Task: estimate the LDA result for Ga4TeSeS2 [Cm].
Answer: E_form -0.55 eV/atom